La3Te4 (space group I-43d, #220) by HSE06 -> DOS within ~0.4 eV of E_F 0.639 states/eV per atom
BaCo6As4 (space group I4/mmm) by optPBE-vdW -> DOS within ~0.4 eV of E_F 0.768 states/eV per atom
Bi4TeY5 (space group I4/m, #87) by GAM (remark: doubtful: it includes the strain energy of another functional's geometry) -> formation energy from the elements -0.43 eV atom⁻¹
Ir4Cu3O12 (space group Im-3), Mn substituting for Ir, 1 in 8 by r²SCAN -> cell parameter a 7.332 angstrom, avg. dopant–NN distance (6 neighbors) 1.922 angstrom, relative change in volume per atom -1.154 %
CaCl6Li2Pb (space group R3, #146) by HSE06 -> calculated largest E_g near the Fermi energy 5.257 eV, calculated energy of the lowest unoccupied state relative to the highest occupied state 5.257 eV
AuCoO2(10-10) slab (space group R-3m, #166), thickness t = 8.3 Å by r²SCAN -> surface energy σ 1.94 J/m2
Co15Ga8Mn8Pd (space group F-43m, #216) by PBEsol -> cell parameter a 11.33 angstrom
Co5Fe2Ni3 (space group P3m1, #156) by HSE06 -> DOS within ~0.4 eV of E_F 0.385 states/eV per atom, degree of spin polarisation around E_F -48.13 %, highest spin magnetic moment among all atomic sites 3.037 μB
Ag2Cu2In (space group R-3m, #166) by r²SCAN -> calculated band gap 0.00 eV
BaHf2O6Pb (space group Amm2, #38) by HSE06 -> cell parameter a 8.316 angstrom, b 5.870 angstrom, unit-cell parameter c 5.932 angstrom
As4ReRh3 (space group Pm, #6) by PBEsol -> DOS within ~0.4 eV of E_F 0.467 states/eV per atom
GaInPSb (space group Pmm2, #25), neutral In-on-Sb antisite (InSb) (next to 4 In), 32-site supercell, all Δμ = 0 relative to the elemental phases by LDA (remark: doubtful: it includes the strain energy of another functional's geometry) -> defect formation energy 0.82 eV
La2RhAu3Zn4 (space group P-4m2), neutral Au vacancy (5-fold site), 30-atom cell by r²SCAN -> avg. 1NN radial relaxation around the defect (+ outward, − inward) -0.216 angstrom, largest atomic shift in the host crystal 0.284 angstrom
AlLa3Zn2 (space group P4/mmm, #123) by PBEsol -> formation energy from the elements -0.29 eV atom⁻¹
InSb2Zr(010) slab (space group Amm2, #38), thickness t = 5.9 Å by r²SCAN -> vacuum work function 4.23 eV
Hg2ZnTe3 (space group Cc), (010) surface, 13.5 Å film by Stillinger-Weber (force field) -> surface energy σ 0.55 J/m2
BaOsF6 (space group R-3m), (11-20) surface, 11.3 Å film by r2SCAN+rVV10 -> conduction band minimum below the vacuum level 5.25 eV
TaSn2S4Se2 (space group C2/m), neutral Ta-on-Sn antisite, 27-atom cell, from the pure elements by MACE-MPA-0 (machine-learned potential) (remark: doubtful: it includes the strain energy of another functional's geometry) -> defect formation energy -1.60 eV
Cu6GaIn (space group P-6m2, #187), neutral missing Cu atom (VCu) (site 2 of 2), 24-site supercell by r²SCAN -> DOS within ~0.4 eV of E_F 0.313 states/eV per atom
LiLuS2 (space group R-3m), As substituting for S, 1 in 14 by HSE06 -> calculated largest E_g near the Fermi energy 1.248 eV, calculated energy of the lowest unoccupied state relative to the highest occupied state 0.775 eV, cell spin magnetic moment 1 μB, highest spin magnetic moment among all atomic sites 0.490 μB
AsGeMgSb (space group I212121, #24) by PBEsol (remark: doubtful: the gap is so narrow that the bands may be inverted) -> electron effective mass m* 0.04 m0
Ti3NbAl6Pt6 (space group Pmm2) by r²SCAN -> density 10.61 g/cc, average nearest-neighbor distance 2.638 angstrom, cell parameter a 3.898 angstrom, b 8.062 angstrom, unit-cell parameter c 7.816 angstrom, mean separation ⟨d⟩ between niobium and its 12 closest neighbors 2.812 angstrom
LaRhSn2 (space group Cmcm), (001) surface, 4.6 Å film by r2SCAN+SOC -> vacuum work function 3.95 eV
MgScZr2, (110) thin film, ≈9 Å thick, Mg → Li substitution at the outermost Mg sites by HISS+SOC -> vacuum work function 3.47 eV